Simulation summary

* PdSiTe in Pca21: HSE12 calculated Eg 0.00 eV
* Sr2HgGe in P4/mmm, P4/mmm order with 33% unlike pairs: DFT-r2SCAN density ρ 6.253 g/cm3, nearest-neighbor distance averaged over all atoms 3.345 Å
* NaBaLaBr6 in P3: DFT-HSE06 unit-cell parameter a 8.181 Å, length of lattice vector c 4.798 Å, density ρ 4.649 g/cm3, nearest-neighbor distance averaged over all atoms 3.119 Å, minimum distance from La to its nearest neighbors 3.115 Å, longest center-to-vertex distance in the La coordination polyhedron 3.193 Å
* FeCoPtMn5 in Pmm2: DFT-PBEsol (remark: doubtful) volume 11.3 Å³/atom
* Mn5Ni in P-62m: LDA (VWN) near-Fermi-level density of states (DOS, window half-width ≈ 0.2 eV) 1.297 states/eV per atom
* Hf3VSe7Te in P3m1: rev-vdW-DF2 volume 24.4 Å³/atom
* CoNi5 in P4/mmm, +1% biaxial strain in the (001) plane: r2SCAN-L calculated Eg 0.00 eV
* SnIn6Te10 in R-3m: r2SCAN+D3(BJ) volume 31.2 Å³/atom
* Cd5Hg3S8 in P3m1, under biaxial strain of -1.6% in the (11-20) plane: DFT-r2SCAN lattice strain perpendicular to the (11-20) planes 1.926 %
* HfPd2In in P4/mmm: DFT-HSE06 volume 18.2 Å³/atom
* mercury monoxide in P3221, under biaxial strain of +1.5% in the (10-10) plane: r2SCAN+D4 (remark: doubtful) directionally averaged hole effective mass (harmonic mean) 1.912 m_e
* Fe3Ni in P4/mmm: MACE-MPA-0 (machine-learned potential) GH 68.74 GPa, Young's modulus (Voigt–Reuss–Hill average) 183.3 GPa, energy difference ΔE with respect to the R-3m phase 0.27 meV/atom, Poisson's ratio (Hill) 0.334, longitudinal wave velocity of the polycrystalline aggregate 5.872 km s⁻¹, speed of sound (shear waves, polycrystal) 2.934 km s⁻¹
* Al2PAs in R3m, -2.4% biaxial strain in the (10-10) plane: G0W0+BSE n_BSE(589 nm) 3.158
* SrMg2Sb2O8 in R-3: DFT-HSE06 calculated Eg (direct) 3.897 eV
* carbon bisulfide in Cmce, at a pressure of 1 GPa: HSE06+D3 electron effective mass m* 0.94 m_e
* La4Ni6Pt2SiGe7 in I-42m: DFT-PBEsol volume 17.0 Å³/atom